half-Heusler MnRhSb, Si replacing Sb, on 1 of 8 sublattice sites by DFT-PBEsol -> N(E) within ~0.4 eV of E<sub>F</sub> 0.634 states/eV per atom, spin polarization around the Fermi energy 17.25 %, total magnetic moment per cell 24.85 μ_B, maximum local spin moment 3.728 μ_B
CsBeCuS<sub>2</sub> in Cmme by DFT-r2SCAN -> cell parameter a 5.565 Å, unit-cell parameter b 13.44 Å, lattice constant c 6.008 Å
Mo2Re2S5TeSe2 in Pm by r²SCAN+D3(BJ) -> ρ<sub>calc</sub> 7.249 g cm⁻³, mean NN distance 2.423 Å, cell parameter a 5.587 Å, unit-cell parameter b 3.218 Å, lattice constant c 12.87 Å, lattice parameter β (conventional cell) 90.89 deg
Zn<sub>8</sub>S<sub>5</sub>Se<sub>2</sub>Te in P3m1, neutral antisite Te on the Zn sublattice (site 5 of 8), 48 atoms per supercell by DFT-r2SCAN -> mean radial shift ⟨Δr⟩ of the defect's first neighbours (negative if inward) 0.321 Å, largest displacement of a host atom 0.370 Å